Simulation summary

Formula & Case & Method & Remark & Electronic reaction energy [eV] & Reaction free energy with each gas at 1 bar (200 °C) [eV] & Reaction free energy with each gas at 1 bar (300 °C) [eV] & Reaction free energy with each gas at 1 bar (400 °C) [eV] \\
\hline
the reaction CoCp(CO)2(g) + 5/2 SiH2I2(g) → CoSi2(s) + CpH(g) + 1/2 SiI2(g) + 2 CO(g) + 4 HI(g) & - & rev-vdW-DF2 & this method missed its lab check, putting depositions too far uphill & 3.25 & 0.53 & 0.02 & -0.49 \\
reaction Ni(EtCp)2(g) + 2 SiH4(g) → NiSi2(s) + 2 cyclo[C(CHCH3)CHCHCHCH](g) + 5 H2(g) & - & r²SCAN+rVV10//rev-vdW-DF2 & this method missed its lab check, putting depositions too far uphill & 0.63 & -2.10 & -2.58 & -3.08 \\
reaction Ru(PhEt)(chd)(g) + 7 N2H4(g) → Ru(s) + 14 HCN(g) + 16 H2(g) & PhEt: ethylbenzene, chd: 1,3-cyclohexadiene & rev-vdW-DF2 & this method missed its lab check, putting depositions too far uphill & 16.83 & -2.54 & -5.65 & -8.81 \\
reaction Pt(MeCp)(CH3)3(g) + 9 HCOOH(g) → Pt(s) + 18 CO(g) + 17 H2(g) & - & rev-vdW-DF2 & this method missed its lab check, putting depositions too far uphill & 22.04 & 1.71 & -1.64 & -5.02 \\